Computed values

formula  symmetry  theory  remark  magnetization M [μB/atom]
Ga5Si  C2/c  r2SCAN meta-GGA  -  0.00
cubic Sr2ZnSeO6  Fm-3m  r2SCAN meta-GGA  -  0.00
1T'-TaTe2  -  r2SCAN+rVV10  -  0.00
monoclinic Cr4Sb2P3  Pm  r2SCAN+rVV10  the magnetic order is undecided  0.15